Q: What does HSE12 give for a neutral V<sub>S</sub> center in Zr<sub>2</sub>S [P6<sub>3</sub>/mmc, hexagonal] (24-atom cell)?
A: The DOS within ~0.4 eV of E<sub>F</sub> is 0.358 states/eV per atom.

Q: What does DFT (PBEsol) give for a neutral V<sub>Y</sub> center in YRh<sub>4</sub>Si<sub>2</sub> [P4<sub>2</sub>/mnm, tetragonal] (28-atom cell)?
A: The DOS within ~0.4 eV of E<sub>F</sub> is 0.736 states/eV per atom.

Task: estimate the hybrid DFT (HSE06) result for a Fe<sub>Co</sub> center in HCoOCl [P6<sub>3</sub>mc, hexagonal] (25% Fe).
Answer: M<sub>tot</sub> per cell 13 μ_B and maximum site-projected spin moment 3.704 μ_B

Task: estimate the GAM result for Hf5NbRu4 [P4/mmm] (remark: doubtful: it includes the strain energy of another functional's geometry).
Answer: enthalpy of formation -0.6 eV/atom